First-principles data

## Mn5Si3-type Y5Si3
r²SCAN results
phonon-limited resistivity at 300 K along the most conductive direction (r2SCAN, with any spin-orbit correction): 131.64 uOhm cm

## Sr2MgAg2 [C2/c]
r²SCAN results
phonon-limited resistivity at 300 K along the most conductive direction (r2SCAN, with any spin-orbit correction): 18.87 uOhm cm

## orthorhombic BeZr3O [Cmcm]
r²SCAN results
phonon-limited resistivity at 300 K along the most conductive direction (r2SCAN, with any spin-orbit correction): 38.36 uOhm cm

## monoclinic Ti8C3N4 [C2/m]
r²SCAN results
phonon-limited resistivity at 300 K along the most conductive direction (r2SCAN, with any spin-orbit correction): 19.70 uOhm cm

## Sc4GeS3 [I4/mmm]
r²SCAN results
phonon-limited resistivity at 300 K along the most conductive direction (r2SCAN, with any spin-orbit correction): 21.37 uOhm cm

## MnP-type MoAs
r²SCAN results
phonon-limited resistivity at 300 K along the most conductive direction (r2SCAN, with any spin-orbit correction): 46.23 uOhm cm

## tetragonal Ni2La3Si2N3 [I4/mmm]
r²SCAN results
phonon-limited resistivity at 300 K along the most conductive direction (r2SCAN, with any spin-orbit correction): 19.66 uOhm cm

## Ca3ScPd4 [P4/mmm]
r²SCAN results
phonon-limited resistivity at 300 K along the most conductive direction (r2SCAN, with any spin-orbit correction): 10.19 uOhm cm

## ScNi2Ge [P63/mmc]
r²SCAN results
phonon-limited resistivity at 300 K along the most conductive direction (r2SCAN, with any spin-orbit correction): 11.58 uOhm cm

## tetragonal Ni6Ca2As5 [I4/mmm]
r²SCAN results
phonon-limited resistivity at 300 K along the most conductive direction (r2SCAN, with any spin-orbit correction): 34.57 uOhm cm

## orthorhombic Ti3CN2 [Immm]
r²SCAN results
phonon-limited resistivity at 300 K along the most conductive direction (r2SCAN, with any spin-orbit correction): 13.58 uOhm cm

## hexagonal AlV3C2 [P6_3/mmc]
r²SCAN results
phonon-limited resistivity at 300 K along the most conductive direction (r2SCAN, with any spin-orbit correction): 18.10 uOhm cm

## Sc3NbPd12 [P4/mmm]
r²SCAN results
phonon-limited resistivity at 300 K along the most conductive direction (r2SCAN, with any spin-orbit correction): 10.88 uOhm cm

## orthorhombic Ga3RhYGe [Cmcm], spin-orbit: if heavy
r²SCAN results
phonon-limited resistivity at 300 K along the most conductive direction (r2SCAN, with any spin-orbit correction): 19.07 uOhm cm
r2SCAN electrical resistivity anisotropy ratio (max/min, including any SOC correction): 1.96
Ziman resistivity ρe-ph at T = 77 K (r²SCAN plus SOC correction, if any): 5.25 uOhm cm
temperature coefficient of the phonon-limited resistivity at 300 K: 0.350 % per K
r2SCAN Drude scattering time τ of electrons at 300 K, including any SOC correction: 9.1 fs
plasma frequency (r2SCAN, with any SOC correction): 4.41 eV

## SrCa2Mg [P4mm]
r²SCAN results
phonon-limited resistivity at 300 K along the most conductive direction (r2SCAN, with any spin-orbit correction): 14.55 uOhm cm

## orthorhombic MoNbB3 [Cmcm]
r²SCAN results
phonon-limited resistivity at 300 K along the most conductive direction (r2SCAN, with any spin-orbit correction): 13.95 uOhm cm